Calculated properties

InP, P interstitial, charge -1, C2 symmetry, local vibrational mode: the 4th highest of 4 found about its light atoms, in a phonon gap
functional: DFT-r2SCAN
remark: may depend on the cell's size and k-points
angle between ⟨110⟩ and the displacement of the defect P atom: 14 °